Au6SbSn (I4/mmm) by DFT-r2SCAN → plasma frequency 5.15 eV, rms Fermi velocity 9.88 ×10⁵ m/s, resistivity times mean free path 19.4 ×10⁻¹⁶ Ω m², lowest plasma frequency 4.69 eV, highest plasma frequency 5.97 eV, resistivity times mean free path along best axis 15.3 ×10⁻¹⁶ Ω m²